crystal; space group; case; method; remark; result
orthorhombic TiPtCu2; Cmcm, no. 63; -; DFT-LDA; -; mean density of states in a window of roughly ±0.2 eV centred on EF 0.895 states/eV per atom
tetragonal YAg2Zn2; I4/mmm, no. 139; (110) in-plane biaxial strain of +2.4%, no out-of-plane cell relaxation; DFT-LDA; -; mean density of states in a window of roughly ±0.2 eV centred on EF 0.563 states/eV per atom
trigonal ordered Hf0.5Zr1.5In; P-3m1, no. 164; -; r2SCAN-L; -; mean density of states in a window of roughly ±0.2 eV centred on EF 1.074 states/eV per atom
orthorhombic ZrNbNiSi3; Amm2, no. 38; -; DFT-LDA; -; mean density of states in a window of roughly ±0.2 eV centred on EF 0.510 states/eV per atom
orthorhombic Nb5Mo3; Pmm2, no. 25; -; DFT (PBEsol); -; "mean density of states in a window of roughly ±0.2 eV centred on EF 0.726 states/eV per atom; modulus of rigidity (Hill average) 77.98 GPa; Hill-averaged Young's modulus 208.9 GPa; VRH Poisson's ratio 0.340; polycrystalline longitudinal sound velocity 5.838 km s⁻¹; vt (polycrystal) 2.876 km s⁻¹"
rhombohedral Hf3Bi2; R-3m, no. 166; -; DFT (PBEsol); -; "mean density of states in a window of roughly ±0.2 eV centred on EF 0.552 states/eV per atom; modulus of rigidity (Hill average) 41.62 GPa; Hill-averaged Young's modulus 107.5 GPa; C11 142.2 GPa; C12 54.56 GPa; C13 57.62 GPa"
cubic SnPtGe; F-43m, no. 216; -; SOGGA; -; "mean density of states in a window of roughly ±0.2 eV centred on EF 0.399 states/eV per atom; mean Fermi speed 7.660 10⁵ m/s; modulus of rigidity (Hill average) 19.00 GPa; Hill-averaged Young's modulus 54.22 GPa; C11 157.9 GPa; C12 106.2 GPa"
trigonal Cu3Rh4Ge2; P-3m1, no. 164; -; r2SCAN+rVV10; -; mean density of states in a window of roughly ±0.2 eV centred on EF 0.671 states/eV per atom
tetragonal Mg6In2O; P4/mmm, no. 123; -; TM; doubtful: the average over energy may be far from the value at the Fermi level itself, and can even change the other way; mean density of states in a window of roughly ±0.2 eV centred on EF 0.308 states/eV per atom
orthorhombic AuCuSb2; Amm2, no. 38; -; r2SCAN+SOC; -; "mean density of states in a window of roughly ±0.2 eV centred on EF 0.312 states/eV per atom; mean Fermi speed 7.705 10⁵ m/s"
hexagonal YCuGe; P6_3mc, no. 186; -; BEEF-vdW; -; mean density of states in a window of roughly ±0.2 eV centred on EF 0.222 states/eV per atom
tetragonal BaSrPt; I4mm, no. 107; constrained to the BaSrCu lattice; HISS; -; mean density of states in a window of roughly ±0.2 eV centred on EF 0.530 states/eV per atom
hexagonal Zr2Se; P6_3/mmc, no. 194; ε_biax = +0.5% in the (11-20) plane; DFT-LDA; -; "mean density of states in a window of roughly ±0.2 eV centred on EF 0.524 states/eV per atom; strain energy 0.746 meV atom⁻¹; direction-averaged in-plane stress σip (positive for tension) 1.089 GPa"
La2LiCuSi2; P-6m2; -; vdW-DF3-opt2; -; mean density of states in a window of roughly ±0.2 eV centred on EF 0.209 states/eV per atom
monoclinic CuSn; P2_1/m, no. 11; -; AM05; -; "mean density of states in a window of roughly ±0.2 eV centred on EF 0.343 states/eV per atom; mean Fermi speed 10.38 10⁵ m/s"
Ti2GeC; R-3m; -; vdW-DF3-opt1; -; "mean density of states in a window of roughly ±0.2 eV centred on EF 0.532 states/eV per atom; mean Fermi speed 3.762 10⁵ m/s"
orthorhombic Zr3InN; Pmmm, no. 47; -; WC; -; mean density of states in a window of roughly ±0.2 eV centred on EF 0.691 states/eV per atom
tetragonal Zr2IrPtCu2Al2; P-4m2, no. 115; -; hybrid DFT (HSE06); -; mean density of states in a window of roughly ±0.2 eV centred on EF 0.461 states/eV per atom
rhombohedral BaPd2Au; R-3m, no. 166; -; hybrid DFT (HSE06); -; "mean density of states in a window of roughly ±0.2 eV centred on EF 0.265 states/eV per atom; mean Fermi speed 10.30 10⁵ m/s"
tetragonal ordered Hf0.5Zr0.5RuSb; P-4m2, no. 115; -; DFT-LDA; -; mean density of states in a window of roughly ±0.2 eV centred on EF 1.340 states/eV per atom
cubic HfCu4Zn; F-43m, no. 216; -; revTPSS; -; mean density of states in a window of roughly ±0.2 eV centred on EF 0.192 states/eV per atom
rhombohedral Au2PdSn; R3m, no. 160; constrained to the Au2CuSn lattice; DFT-LDA; -; "mean density of states in a window of roughly ±0.2 eV centred on EF 0.401 states/eV per atom; mean Fermi speed 8.181 10⁵ m/s"
tetragonal Cu3AsTe4; I-42m, no. 121; -; hybrid DFT (HSE06); -; mean density of states in a window of roughly ±0.2 eV centred on EF 0.139 states/eV per atom
trigonal Ti2RhAl3; P3m1, no. 156; -; rSCAN; -; mean density of states in a window of roughly ±0.2 eV centred on EF 0.538 states/eV per atom
orthorhombic Mg2Pd2Al; Immm, no. 71; uniaxially strained by +1.5% along [001]; hybrid DFT (HSE06); -; "mean density of states in a window of roughly ±0.2 eV centred on EF 0.329 states/eV per atom; strain energy 0.580 meV atom⁻¹; uniaxial stress (tension positive) 1.137 GPa"
trigonal BaNaMg2In2; P-3m1, no. 164; constrained to the BaCaMg2In2 lattice; hybrid DFT (HSE06); -; mean density of states in a window of roughly ±0.2 eV centred on EF 0.520 states/eV per atom
NbNi6Ge; P-6m2; -; DFT (r2SCAN); -; mean density of states in a window of roughly ±0.2 eV centred on EF 0.412 states/eV per atom
trigonal AuCuAl; P3m1, no. 156; constrained to the AuCuZn lattice; DFT (r2SCAN); -; "mean density of states in a window of roughly ±0.2 eV centred on EF 0.229 states/eV per atom; mean Fermi speed 10.78 10⁵ m/s; polarization-averaged intraband plasma energy 7.603 eV; intraband plasma frequency ωp (E ∥ ab) 8.018 eV; c-axis Drude plasma frequency 6.698 eV; orientation-averaged ρλ product 10.20 10⁻¹⁶ Ω m²"
tetragonal LaNiPdAs2; I-4m2, no. 119; ε_biax = +1.5% in the (110) plane; DFT-LDA; -; mean density of states in a window of roughly ±0.2 eV centred on EF 0.417 states/eV per atom
Ti2PtRhCu2Al2; P-4m2; -; WC; doubtful: the average over energy may be far from the value at the Fermi level itself, and can even change the other way; mean density of states in a window of roughly ±0.2 eV centred on EF 0.659 states/eV per atom
FeZn; Pm-3m; -; PBEsol+SOC; -; "mean density of states in a window of roughly ±0.2 eV centred on EF 1.003 states/eV per atom; maximum spin magnetic moment on a single atom 2.315 μB; max. abs. orbital moment on a single atom 0.103 μB"
Hf3Se4Te2; C2/m; -; optB88-vdW; -; mean density of states in a window of roughly ±0.2 eV centred on EF 0.086 states/eV per atom